## avogadrite (potassium tetrafluoroborate), (100) surface, t_film = 8.6 Å
vdW-DF3-opt2 results
E_vac − E_CBM: 1.55 eV

## RbSb2Se4(001) slab (P-1), t_film = 9.3 Å
HSE06 results
E_vac − E_CBM: 3.16 eV

## Sc6BiSb3Te2 (C2)
MACE-MPA-0 (machine-learned potential) results
B0: 62 GPa

## Pb4STe3 (P4/mmm)
HSE06 results
calculated band gap: 0.66 eV

## Zr2PdGe2 (C2/m), tin-for-germanium substitution (next to 1 Ge, 3 Pd and 5 Zr), 1 out of 12
HSE03 results
DOS within ~0.4 eV of EF: 0.427 states/eV per atom

## Ba3NiO4 (R-3c), zinc-for-nickel substitution, 1 out of 4
PBEsol results
substitutional energy: -1.25 eV

## InGa2N2As(100) slab (Imm2), t_film = 6.9 Å
PBEsol results
surface energy per unit area: 0.69 J/m²

## Mg5PdAl (P4/mmm), indium-for-magnesium substitution (14-fold site), 1 out of 20
r2SCAN+rVV10 results
DOS within ~0.4 eV of EF: 0.322 states/eV per atom

## YScTi2O7 (C2), nitrogen-for-oxygen substitution (site 3 of 4), dopant: N, 4.76%
BEEF-vdW results
calculated largest gap near EF: 2.145 eV
calculated electronic gap between occupied and empty levels: 0.651 eV

## La2Ir2RhHg (C2/m)
optB88-vdW results
DOS within ~0.4 eV of EF: 0.696 states/eV per atom

## indium antimonide-IV (Cmcm), copper-for-indium substitution (site 2 of 2), 1 out of 12
r²SCAN results
remark: doubtful: the cells may differ in a second way, such as a distortion that only some of them made, so their differences needn't come from the stated change
substitutional energy: 1.18 eV

## NbSn2S6 (P-31m), freestanding sheet, 1L
rVV10 results
DOS within ~0.2 eV of EF: 0.250 states/eV per atom

## TaNb2Mo3 (P4/mmm), (101) surface, 6.1 Å film
r2SCAN+SOC results
remark: doubtful: it includes the strain energy of another functional's geometry
surface energy per unit area: 3.19 J/m²

## La3PdGa3Ge2(10-10) slab (P-62m), t_film = 6.3 Å
r2SCAN+SOC results
work function φ: 2.68 eV

## LuOBr, Te substituting for Br in a sheet, 12.5% Te
HSE12s results
remark: doubtful
work function φ: 5.74 eV

## CaAu2GaAl(100) slab (I-4m2), t_film = 8.3 Å
HSE06 results
calculated band gap: 0.00 eV

## PtAgBi2 (P-3m1)
r²SCAN results
DOS within ~0.2 eV of EF: 0.341 states/eV per atom
avg. Fermi velocity vF: 7.873 10⁵ m/s

## Al2TaNbO8 (Cm)
SevenNet-l3i5+D3(BJ) (machine-learned potential) results
average volume per atom: 12.0 Å³/atom

## Ca5Ag(100) slab (C2/m), t_film = 12.1 Å
PBEsol+D3 results
remark: doubtful
DOS within ~0.2 eV of EF: 1.258 states/eV per atom

## SrCaMgP2 (Cmc21)
PET-OMat-S (machine-learned potential) results
ΔHf: -1.08 eV atom⁻¹

## In5NP4 (Cm), neutral In interstitial, 30-atom cell, from the pure elements
optPBE-vdW results
remark: doubtful: it includes the strain energy of another functional's geometry
formation energy E_f: 1.16 eV

## Cs2SbOF5 (I4mm), K substituting for Cs, 1 in 8
rev-vdW-DF2 results
substitutional energy: 0.27 eV

## Tl4InBr5(110) slab (I4/m), t_film = 22.0 Å
r2SCAN+SOC results
remark: doubtful: it includes the strain energy of another functional's geometry
surface energy per unit area: 0.11 J/m²

## ZrTa2Ir2Ga2 (R-3m)
PBEsol results
elastic constant C33: 215.6 GPa
elastic constant C44: 76.39 GPa
Poisson's ratio (Voigt–Reuss–Hill average): 0.300
polycrystalline longitudinal sound velocity: 4.547 km/s
shear sound speed (polycrystalline): 2.431 km/s
Debye temperature from elastic constants: 309.5 K